Simulation summary

Calculations on a neutral tellurium self-interstitial (Te_i) in La2PTe (R3m, No. 160) (28-atom supercell, elemental reference states) with PET-OMAD-S (machine-learned potential) yield an energy of formation of 0.38 eV.
With DFT-LDA, we obtain for the (001) surface of BaIr2 (P4332) (6.7 Å film) a work function φ of 2.69 eV.